First-principles data

## antipolar o-HfO₂ (Pbca) with Si substituted at 6.25% of the cation sites, epitaxially strained to the (001) plane of the polar phase at +3% biaxial strain, in its own lowest-energy orientation, single Hf₃₀Si₂O₆₄ SQS
HSE06 on r²SCAN+rVV10 geometries results
remark: not checked against measurements
energy difference with respect to the film in the monoclinic phase: 146.4 meV per formula unit

## polar orthorhombic (Pca21) Hf₀.₅Zr₀.₅O₂ with Si on 6.25% of the cation sites, epitaxially strained to the (001) plane of the polar phase at +1% biaxial strain, in its own lowest-energy orientation, single Hf₁₅Zr₁₅Si₂O₆₄ SQS
r²SCAN+rVV10 results
remark: not checked against measurements
energy difference with respect to the film in the monoclinic phase: 38.2 meV per formula unit